DFT results

PdGa₂Se₄ (P4₂/mnm, tetragonal); r²SCAN+rVV10; cell volume per atom 23.1 Å³/atom